First-principles data

Compound  System  Theory  Remark  Intrinsic activation energy of the surface step, from the adsorbed reactant [eV]  E<sub>a</sub> of the reverse step, with the products adsorbed apart as the reference [eV]
the reaction CH3OH* → CH2OH* + H* on Ru(10-15) precovered with 1.2 dmbd per nm²  1.69 nm² cell, dmbd: 2,3-dimethylbutadiene  rev-vdW-DF2  this method missed its lab check on clean surfaces' barriers  0.36  0.90